First-principles data

compound & symmetry & case & theory & remark & result \\
\hline
YHg$_{3}$ & P6$_{3}$/mmc, hexagonal & $\mathrm{Ag_{Hg}}$ defect, substituted fraction x = 1/18 & r2SCAN & - & electronic DOS in a window of about ±0.4 eV centered on the Fermi energy 0.513 states/eV per atom \\
CaMnIn$_{5}$ & P4/mmm, tetragonal & neutral $\mathrm{V_{In}}$ defect (11-fold site), 28-atom supercell, referenced to the pure elements & r2SCAN & - & formation energy 1.15 eV \\
ZrNb$_{3}$C$_{2}$N$_{2}$ & P4/mmm, tetragonal & (110) face, slab thickness = 11.1 Å & PBEsol & - & WF 3.37 eV \\
Ca$_{5}$Ge$_{3}$H & I4/mcm, tetragonal & neutral $\mathrm{V_{Ge}}$ defect (9-fold site), 36-atom supercell, referenced to the pure elements & SOGGA11 & doubtful: it includes the strain energy of another functional's geometry & formation energy 1.09 eV \\